Crystal; Space group; System; Theory; Remark; Principal ⁶⁹Ga hyperfine value (smallest in size) [MHz]; Principal ⁶⁹Ga hyperfine value (middle in size) [MHz]; Principal ⁶⁹Ga hyperfine value (largest in size) [MHz]
GaN; -; iron–hydrogen defect pair (Fe_Ga–H_i), charge +1, spin 5/2, about C3v symmetry, nucleus: Ga with 4 N at 1.93 to 2.08 Å, 4.29 Å from the atom with the most spin; HSE06; the isotropic part lacks core polarization; 9.74; 9.74; 16.1
beta-Ga2O3; C2/m; N on O's site next to a vacancy of Ga, charge -1, spin 1/2, on the Ga site with 4 O at a mean 1.84 Å and the O site with 3 Ga at a mean 1.87 Å, about C1 symmetry, nucleus: Ga with 3 O at 1.83 to 1.88 Å and 1 N at 1.93 Å, 1.93 Å from the atom with the most spin; HSE06; "this charge is never the stable one; the isotropic part lacks core polarization"; -97.2; -112; -118
InGaZnO4; P2/m, No. 10; silicon–fluorine defect pair (Si_Ga–F_i), Ga and Zn ordered in rows, charge +1, spin 1/2, about C1 symmetry, nucleus: Ga with 5 O at 1.87 to 2.13 Å, 3.58 Å from the atom with the most spin; HSE06; "a lower, rearranged state exists; the isotropic part lacks core polarization"; -23.0; -32.2; -33.2